PET-OMat-S (machine-learned potential) predicts that Al3Ni2Co (0 1 0) (P21/m) (t_film = 8.0 Å) has a surface energy per unit area of 1.66 J/m2. EAM (force field) gives Ag2Pd (0 0 1) (Immm) (t_film = 8.6 Å) a surface energy per unit area of 1.13 J/m2. PET-OMat-S (machine-learned potential) gives AlGa4As5 (1 0 0) (Imm2) (t_film = 4.0 Å) a surface energy per unit area of 0.47 J/m2. DFT (PBE) gives fluorite-type NiSi2 (1 1 1) (t_film = 15.6 Å) a surface energy per unit area of 1.04 J/m2.